First-principles data

- orthorhombic Eu2RhSbO7 (space group Imma): r2SCAN meta-GGA calculated energy gap including spin-orbit interaction 0.00 eV
- MgHf2Pd9 (space group P4/mmm): r2SCAN meta-GGA calculated energy gap including spin-orbit interaction 0.00 eV